Simulation summary

CuAgP4 (No. 7); r2SCAN meta-GGA; density 4.61 g/cc; E_coh 3.47 eV per atom
Sc7Zn3B10 (Amm2); r2SCAN meta-GGA; density 4.31 g/cc; energy above the lowest-energy combination of other phases 50 meV per atom; E_coh 5.45 eV per atom; total density of states (TDOS) at E_F 0.32 per eV per atom
NaScTi2O6 (No. 15); r2SCAN meta-GGA; density 3.24 g/cc; energy above the lowest-energy combination of other phases 22 meV per atom; E_coh 6.41 eV per atom
TiVO4 (No. 7); r2SCAN+U; density 4.47 g/cc; energy above the lowest-energy combination of other phases 20 meV per atom
Ga2Al3SeI8Br (No. 1); r2SCAN meta-GGA; density 3.45 g/cc; energy above the lowest-energy combination of other phases 22 meV per atom; E_coh 2.75 eV per atom
FrPbF3 (R3m); r2SCAN+rVV10; density 7.28 g/cc; energy above the lowest-energy combination of other phases -9 meV per atom
BaO (P63/mmc); r2SCAN meta-GGA; density 5.12 g/cc; E_coh 5.16 eV per atom [experiment: BaO (Fm-3m): cohesive energy = 983 kJ/mol (298 K, standard enthalpy of atomisation); BaO (rock salt, Fm-3m): density = 5.992 g/cm³ (298 K, X-ray density)]
RbSn2P2 (No. 166); r2SCAN meta-GGA; density 4.64 g/cc; energy above the lowest-energy combination of other phases 32 meV per atom; E_coh 3.10 eV per atom; total density of states (TDOS) at E_F 0.30 per eV per atom